Simulation summary

Calculations on a free-standing (101) film of 5 cation layers cut from tetragonal (P42/nmc) HfO2 (indexed on a 3.6 × 3.6 × 5.2 Å cell, with 4 × (O replaced by NH) on each face per 45 Å² cell) with one-shot HSE06 on r2SCAN+rVV10 orbitals and geometries (remark: this method missed its lab check; it may have no barrier to the lower form; sensitive to the arrangement of H; only metastable; the k-mesh can miss a band edge) yield an IP (bulk VBM, average of both sides) of 6.75 eV.
Calculations on the gas-phase reaction B(NEtMe)3 → B(NEtMe)2 + NEtMe with PBE0-D3(BJ) yield a reactant B-N distance to the leaving group of 1.437 Å, a Wiberg-Mayer bond order to the leaving group (total) of 1.12, a k$_{rel}$ (relaxed force constant) of the bond undergoing dissociation of 522 N/m, a q$_{Bader}$(leaving ligand) in the reactant of -0.75 e and an unrelaxed electronic dissociation energy of 479 kJ/mol.